Pd1 Pt1 Sb2 Yb2 (space group Pmn2_1, #31), superlattice period 2 + 2 by DFT (r2SCAN) → formation energy per atom -1.07 eV per atom
Al1 Ga1 Hf2 In2 Ti2 (space group Pmm2, #25), superlattice period 1 + 1 by PET-OMat-S (machine-learned potential) → bulk modulus B 100 GPa
Co2 Mn2 Ti1 Zr1 (space group P-4m2, #115), superlattice period 2 + 2 by WC → net magnetic moment μ 0.41 Bohr magnetons per atom
TiCr2 (space group Fd-3m) by DFT (r2SCAN) → formation energy per atom 0.08 eV per atom
Li2 Nb1 O4 Ta1 (space group P-6m2, #187), superlattice period 1 + 1 by hybrid DFT (HSE06) → formation energy per atom -2.52 eV per atom
Cd1 S2 Zn1 (space group R3m, #160) by DFT (r2SCAN) → ρ 4.485 g/cm³, ⟨d_NN⟩ 2.386 Å, a-axis length 3.967 Å, unit-cell parameter c 19.71 Å, average bond length from Zn to its 4 closest atoms 2.378 Å
chalcopyrite copper thiogallate by hybrid DFT (HSE06) → a-axis length 5.362 Å, unit-cell parameter c 10.53 Å, ρ 4.332 g/cm³, ⟨d_NN⟩ 2.299 Å, average bond length from Ga to its 4 closest atoms 2.291 Å; vs experiment: a = 5.35 Å (chalcopyrite, 300 K), density 4.4 g/cm³ (gallite, calculated from crystal cell)
Al2 Ir1 (space group Fm-3m, #225) by DFT-PBEsol → formation energy per atom -0.65 eV per atom
La1 O8 Ta2 Y1 (space group Cm, #8), superlattice period 2 + 2 by hybrid DFT (HSE06) → average bond length from La to its 9 closest atoms 2.631 Å, average bond length from Y to its 9 closest atoms 2.580 Å
Mo2AsP (space group Pmm2), 3 + 3 superlattice by DFT (r2SCAN) → average volume per atom 15.3 Å3/atom
Ge4 Ni1 Pt1 (space group P2/m, #10), superlattice period 1 + 1 by SG4 → DOS near E_F (about ±0.4 eV) 0.371 states/eV per atom
C1 Ca3 Mg1 (space group Pm-3m, #221) by DFT (r2SCAN) → ρ 1.886 g/cm³, ⟨d_NN⟩ 2.797 Å, a-axis length 5.165 Å, average bond length from C to its 6 closest atoms 2.583 Å